First-principles data

Within r2SCAN+SOC, Sr2RuCuZn6 (space group C2/m) is found to have a density of states within about 0.2 eV of the Fermi level of 0.411 states/eV per atom.

titanium monoselenide (space group Pnma) (-3.6% biaxial strain in the (001) plane) was studied in HSE06, where its density of states within about 0.2 eV of the Fermi level equals 0.260 states/eV per atom.

Pd<sub>2</sub>Mn (space group Cmcm) (on the lattice of MnFe2) was studied in MACE-MPA-0 (machine-learned potential), where its shear modulus (Hill average) equals 189.1 GPa, its Young's modulus (Hill average) equals 518.6 GPa, its Poisson's ratio (Hill average) equals 0.371, its longitudinal speed of sound in a polycrystal equals 8.030 km/s, its transverse speed of sound in a polycrystal equals 3.631 km/s and its elastic Debye temperature equals 559.6 K.

Within GW (G0W0 from r2SCAN), Cd<sub>4</sub>Hg<sub>2</sub>S<sub>3</sub>Se<sub>3</sub> (space group P3m1) is found to have a computed smallest direct gap of 0.792 eV.